At the DFT (r2SCAN) level, tetragonal PdAuZn6 (P4/mmm) shows a partial DOS of Pd 4d states at E_F per eV and Pd atom of 0.11, a partial DOS of Au 5d states at E_F per eV and Au atom of 0.048 and a partial DOS of Zn 3d states at E_F per eV and Zn atom of 0.005.